InZn2AgTe4 in #121, temperature: 900, bands: hse06, carriers: electrons, doping: 19 by strained cells' levels (r²SCAN, without spin-orbit coupling) → CBM deformation potential E_def 6.2 eV
CuAg3Si2Te6 in #1 by HSE06 → calculated band-gap energy 1.02 eV